Formula  Symmetry  Case  Functional  Specific surface energy [J m-2]
RuRh2Ga3  P-3m1  (10-10) surface, 3.7 Å film  SevenNet-l3i5 (machine-learned potential)  1.8